Simulation summary

Task: estimate the LAK on r2SCAN geometries result for an In atom (neighbours O at 2.11, 2.16, 2.25, 2.26, 2.35 and 2.36 Å; nearest metal In at 3.04 Å; 4.06 Å from the defect) at an O vacancy (charge +1; the missing O was bonded to 3 In; nearest metals In at 2.1 Å, In at 2.1 Å, In at 2.1 Å, Ga at 3.5 Å and In at 3.8 Å) in non-crystalline In–Ga–Zn oxide with [In]:[Ga]:[Zn] = 3:1:1 (remark: not checked against measurements; a learned potential made the glass; the isotropic part lacks core polarization; this form is never the stable one in HSE06).
Answer: isotropic ¹¹⁵In hyperfine coupling 55.7 MHz, principal ¹¹⁵In hyperfine value (smallest in size) 53.5 MHz, principal ¹¹⁵In hyperfine value (middle in size) 53.7 MHz and principal ¹¹⁵In hyperfine value (largest in size) 59.9 MHz